{"compound": "CoAu2Cu", "space_group": "C2/m, #12", "system": "external pressure of 3 GPa", "method": "PET-OMat-S (machine-learned potential)", "volume [Å³/atom]": 14.7}
{"compound": "ordered Zn0.5Hg0.5Te", "space_group": "R3m, #160", "system": "-1% biaxial strain parallel to (0001)", "method": "Stillinger-Weber (force field)", "volume [Å³/atom]": 30.6}
{"compound": "Ti3AuC", "space_group": "Pm-3m", "method": "PBE", "volume [Å³/atom]": 14.6}
{"compound": "famatinite Ga0.75Al0.25As", "system": "+3% uniaxial deformation along [100]", "method": "PBEsol+D3", "volume [Å³/atom]": 23.1}